When the reaction MoH(Cp)* → Mo(Cp)* + H* on Mo(110) is calculated with harmonic transition-state theory on rev-vdW-DF2 (remark: this method missed its lab check on barriers), the log10(k_f/s⁻¹) at 200 °C is 9.8, the log10(k_f/s⁻¹) at 300 °C is 10.4, the log10(k_f/s⁻¹) at 400 °C is 10.8 and the 300 °C reverse rate constant per site at unit coverages, log10(k/s⁻¹) is 10.9.